## Au2 Cu1 In1 (P4/mmm, no. 123)
PBEsol+SOC results
density of states within about 0.2 eV of the Fermi level: 0.294 states/eV per atom

## Hf3S4Te2 (P-3m1)
r2SCAN+rVV10 results
density of states within about 0.2 eV of the Fermi level: 0.194 states/eV per atom
shear modulus (Hill average): 22.44 GPa
Young's modulus (Hill average): 54.76 GPa
elastic constant C11: 114.2 GPa
elastic constant C12: 20.98 GPa
elastic constant C13: 8.97 GPa

## Cu3 In1 (Pm$\bar{3}$m, no. 221)
HSE06 results
density of states within about 0.2 eV of the Fermi level: 0.222 states/eV per atom
mean Fermi velocity: 14.41 10⁵ m/s

## As2 Ca1 Cu2 (I4/mmm, no. 139)
GGA-PBEsol results
density of states within about 0.2 eV of the Fermi level: 0.377 states/eV per atom
Drude plasma energy (mean over directions): 4.507 eV
Drude plasma energy (in the basal plane): 4.325 eV
Drude plasma energy (along c): 4.850 eV
resistivity times mean free path, ρλ (mean over directions): 14.77 10⁻¹⁶ Ω m²
resistivity times mean free path, ρλ (in the basal plane): 16.51 10⁻¹⁶ Ω m²

## Cu1 Hf1 Mo1 Ti1 (F$\bar{4}$3m, no. 216)
r²SCAN results
density of states within about 0.2 eV of the Fermi level: 0.725 states/eV per atom
mean Fermi velocity: 3.875 10⁵ m/s
Drude plasma energy (mean over directions): 4.548 eV
resistivity times mean free path, ρλ (mean over directions): 10.13 10⁻¹⁶ Ω m²

## LaZnSi (P-6m2), +2% biaxial strain in the (0001) plane
r2SCAN+rVV10 results
density of states within about 0.2 eV of the Fermi level: 0.635 states/eV per atom
mean Fermi velocity: 3.576 10⁵ m/s
energy relative to the unstrained cell: 10.80 meV/atom
mean in-plane stress, positive in tension: 3.682 GPa

## L12 Pt$_3$Cd, under biaxial strain of +1.6% in the (001) plane
GAM results
density of states within about 0.2 eV of the Fermi level: 1.046 states/eV per atom
mean Fermi velocity: 3.713 10⁵ m/s
energy relative to the unstrained cell: 3.075 meV/atom
mean in-plane stress, positive in tension: 1.813 GPa

## In1 Sb1 Ti1 (P4/nmm, no. 129)
OFR2 results
density of states within about 0.2 eV of the Fermi level: 0.852 states/eV per atom

## Al1 O4 W1 (Cmmm, no. 65), under biaxial strain of -1% in the (001) plane
r2SCAN-L results
density of states within about 0.2 eV of the Fermi level: 0.168 states/eV per atom
energy relative to the unstrained cell: 3.618 meV/atom
mean in-plane stress, positive in tension: -5.271 GPa

## Mo3 N4 W1 (P$\bar{6}$m2, no. 187), uniaxial strain ∥ [11$\bar{2}$0]: +1.6%
HSE06 results
density of states within about 0.2 eV of the Fermi level: 0.377 states/eV per atom
energy relative to the unstrained cell: 4.419 meV/atom
uniaxial stress, positive in tension: 8.733 GPa

## Sb1 Ta3 (Pm$\bar{3}$m, no. 221)
rSCAN results
remark: doubtful
density of states within about 0.2 eV of the Fermi level: 0.244 states/eV per atom
mean Fermi velocity: 3.707 10⁵ m/s

## Al1 Pt1 Zr1 (P$\bar{6}$2m, no. 189)
GGA-PBEsol results
density of states within about 0.2 eV of the Fermi level: 0.443 states/eV per atom

## Al1 Ba2 Li3 (Cm, no. 8), at the lattice parameters of Ba$_2$Zn$_3$Al
GGA-PBEsol results
remark: doubtful: the average over energy may be far from the value at the Fermi level itself, and can even change the other way
density of states within about 0.2 eV of the Fermi level: 0.669 states/eV per atom

## LaPd2As2 (I4/mmm)
SCAN results
density of states within about 0.2 eV of the Fermi level: 0.312 states/eV per atom

## Te1 Zr3 (Pm$\bar{3}$n, no. 223), at the lattice parameters of Ti$_3$Te
GGA-PBEsol results
density of states within about 0.2 eV of the Fermi level: 1.157 states/eV per atom

## Al3 Co1 Pt2 Ti3 (P$\bar{6}$2m, no. 189)
LDA results
density of states within about 0.2 eV of the Fermi level: 0.614 states/eV per atom

## ScNbRu4 (F-43m)
HSE06 results
density of states within about 0.2 eV of the Fermi level: 0.877 states/eV per atom

## Al1 Hf1 Zr1 (P6$_3$/mmc, no. 194)
GGA-PBEsol results
density of states within about 0.2 eV of the Fermi level: 0.899 states/eV per atom
shear modulus (Hill average): 60.48 GPa
Young's modulus (Hill average): 154.2 GPa
elastic constant C11: 198.7 GPa
elastic constant C12: 96.40 GPa
elastic constant C13: 59.53 GPa

## Ti3IrPdIn3 (P-6)
r²SCAN results
density of states within about 0.2 eV of the Fermi level: 0.688 states/eV per atom

## Al1 Ba1 In1 Pd1 (R3m, no. 160)
r²SCAN results
density of states within about 0.2 eV of the Fermi level: 0.720 states/eV per atom
mean Fermi velocity: 4.060 10⁵ m/s

## Pb7 Sn3 (C2/m, no. 12), under biaxial strain of -2% in the (001) plane
HSE06 results
density of states within about 0.2 eV of the Fermi level: 0.457 states/eV per atom
mean in-plane stress, positive in tension: -1.203 GPa

## Ag1 Cu2 Ta1 (Fm$\bar{3}$m, no. 225)
WC results
density of states within about 0.2 eV of the Fermi level: 0.390 states/eV per atom
mean Fermi velocity: 4.526 10⁵ m/s

## C2 Hf1 Nb1 (P$\bar{6}$m2, no. 187)
GGA-PBEsol results
density of states within about 0.2 eV of the Fermi level: 0.274 states/eV per atom
mean Fermi velocity: 6.031 10⁵ m/s
Drude plasma energy (mean over directions): 4.576 eV
Drude plasma energy (in the basal plane): 3.370 eV
Drude plasma energy (along c): 6.332 eV
resistivity times mean free path, ρλ (mean over directions): 15.33 10⁻¹⁶ Ω m²

## La2 P4 Sc1 Zr1 (P2/m, no. 10), at the lattice parameters of Y$_2$ScZrP$_4$
optB88-vdW results
density of states within about 0.2 eV of the Fermi level: 0.227 states/eV per atom